Simulation summary

MnAu9Cu2 in P4/mmm, #123, at 10 GPa
functional: DFT (PBEsol)
electronic density of states near the Fermi level (within about 0.4 eV): 0.367 states/eV per atom
DOS spin polarization near EF: -29.65 %
largest on-site spin moment: 3.876 μB

Cd4Cu2S5O in C2/m, #12, at 7.5 GPa
functional: DFT (PBEsol)
electronic density of states near the Fermi level (within about 0.4 eV): 0.265 states/eV per atom